Calculated properties

ordered PbS0.8Se0.2 (space group Immm) / revTPSS (remark: doubtful: it includes the strain energy of another functional's geometry) / formation energy per atom: -0.56 eV per atom
zinc-blende GaAs (space group F-43m) / HSE / calculated electronic band gap: 1.29 eV [measured: band gap 1.42 eV (cubic, direct)]
W3Fe3Ge2 (space group Pmmm) / GGA-PBE / calculated electronic band gap: 0.00 eV
In3AlGa2N6 (space group P31m) / GW (G0W0 from PBE) / calculated electronic band gap: 0.93 eV